First-principles data

Crystal & Space group & Functional & Remark & Result & lab value \\
\hline
Au$_7$GaGe$_2$ & Cmmm, orthorhombic & DFT (r2SCAN) & - & density of states at the Fermi energy 0.33 per eV per atom & - \\
Ba$_2$AgAu & P2$_1$/m, monoclinic & DFT (r2SCAN) & - & volume per atom 34.8 Å³/atom & - \\
LaNiGa & P2$_1$/c, monoclinic & DFT (r2SCAN) & metallic, and in good metals electrons carry most of the heat & ratio of bulk modulus to shear modulus 2.63; compressional wave velocity 3.71 km/s; shear sound velocity 1.86 km/s; mean sound velocity v$_m$ 2.09 km/s; Debye temp. 226 K; minimum phonon thermal conductivity 0.55 W/m-K & - \\
VPtAl$_2$ & P4/mmm, tetragonal & DFT (r2SCAN) & - & bare conduction-electron plasma energy E$_p$ 4.14 eV; minimum unscreened plasma energy over polarizations 3.52 eV; lowest plasmon energy 19.35 eV; absorptance averaged over the solar spectrum in the opaque limit 48 %; T$_{vis}$ of a 10 nm film 32 %; hyperbolic window width 0.00 eV & - \\
BaZrSe$_2$S & P4/mmm, tetragonal & r2SCAN+rVV10 & - & VB1–VB2 splitting 0.00 eV & - \\
AgZnAl$_2$ & P4mm, tetragonal & DFT (r2SCAN) & - & bare conduction-electron plasma energy E$_p$ 9.24 eV; minimum unscreened plasma energy over polarizations 8.15 eV; lowest plasmon energy 13.44 eV; −ε′/ε″ (633 nm) 0.78; absorptance averaged over the solar spectrum in the opaque limit 17 %; T$_{vis}$ of a 10 nm film 12 % & - \\
Mg$_4$ScS$_5$ & I4/mmm, tetragonal & DFT (r2SCAN) & - & bare conduction-electron plasma energy E$_p$ 2.57 eV; minimum unscreened plasma energy over polarizations 0.43 eV; interband absorption onset energy 1.11 eV; absorptance averaged over the solar spectrum in the opaque limit 77 %; T$_{vis}$ of a 10 nm film 89 %; hyperbolic window width 0.77 eV & - \\
LiLa3SnS7 & P63 & hybrid DFT (HSE06) & - & computed energy gap 3.09 eV & band gap = 2.4 eV (hexagonal) \\